DFT results

Crystal  Space group  System  Functional  Theoretical smallest direct gap [eV]
Mg4SSe2Te  P-4m2, no. 115  +1.6% [110] uniaxial strain  r²SCAN0  3.984